We ran r2SCAN meta-GGA on CaB5O7F3 (Cmc21) and found that its shear modulus is 41 GPa and its E-modulus is 96 GPa.